## Hf2LuKO6 (C2/m, monoclinic)
r²SCAN+rVV10 results
net spin moment: 0.00 Bohr magnetons per atom

## Cu2YBS4 (I-42m, tetragonal)
DFT (r2SCAN) results
net spin moment: 0.00 Bohr magnetons per atom

## Y3Te4 (R-3m, rhombohedral)
DFT-PBE results
net spin moment: 0.00 Bohr magnetons per atom

## Na2PtAs (Cmcm)
r²SCAN+rVV10 results
net spin moment: 0.00 Bohr magnetons per atom

## Zr2MgN2Se2 (R-3m, rhombohedral)
DFT (r2SCAN) results
net spin moment: 0.00 Bohr magnetons per atom

## CrRbTe2 (R3m, rhombohedral)
r²SCAN+rVV10 results
remark: the magnetic order is undecided
net spin moment: 0.75 Bohr magnetons per atom

## SrInTa2O6 (Fm-3m)
DFT (r2SCAN) results
net spin moment: 0.00 Bohr magnetons per atom

## SnRh3B (P4/mbm, tetragonal)
DFT-PBE results
net spin moment: 0.00 Bohr magnetons per atom